Calculated properties

When ZrTiNiSi3 in Amm2 is calculated with PET-OMat-S (machine-learned potential), the E_f is -0.5 eV per atom. We ran PW91 on Ca2TiSnO6 in P4/mmm (remark: doubtful: it includes the strain energy of another functional's geometry) and found that its E_f is -2.7 eV per atom. When ordered Sn0.75Si0.25O2 in Immm is calculated with revPBE (remark: doubtful: it includes the strain energy of another functional's geometry), the E_f is -1.6 eV per atom. We ran GGA-PBE on Hf2IrAgSn2 in R3m (remark: doubtful: it includes the strain energy of another functional's geometry) and found that its E_f is -0.4 eV per atom. We ran MACE-MPA-0 (machine-learned potential) on In2Al2N3P in Pm and found that its E_f is -0.4 eV per atom. When Pb3ZrTi2O9 in Cmmm is calculated with SevenNet-l3i5+D3(BJ) (machine-learned potential), the E_f is -2.4 eV per atom. When PtPdSi in F-43m is calculated with GGA-PBE, the E_f is -0.7 eV per atom. When ordered W0.25Mo0.75S1.5Te0.5 in Imm2 is calculated with r²SCAN+D3(BJ), the E_f is -0.8 eV per atom.